Simulation summary

formula	system	theory	remark	¹⁷O C_Q [MHz]
low-density amorphous InGaZnO4 (5.53 g/cm³)	O atom (bonded to 1 Ga and 2 Zn; 2.27 Å from the defect) at an O vacancy holding one H (charge +1; as H on metal; the missing O was bonded to 3 Ga and 1 Zn; nearest metals Ga at 2.1 Å, Zn at 2.2 Å, Ga at 2.4 Å, Ga at 2.5 Å and Ga at 3.1 Å)	LAK on r²SCAN geometries	such values missed their lab check; a learned potential made the glass; the structure isn't a minimum in HSE06	4.40